Simulation summary

CaYIr₂Rh₂ (space group Imm2) was studied in WC (remark: doubtful: it includes the strain energy of another functional's geometry), where its mixing energy relative to CaYIr₄ and CaYRh₄ in the F4̄3m structure equals -10.12 meV per atom.
Within DFT-LDA, CaYIrRh₃ (space group R3m) (remark: doubtful: it includes the strain energy of another functional's geometry) is found to have a mixing energy relative to CaYIr₄ and CaYRh₄ in the F4̄3m structure of -5.742 meV per atom.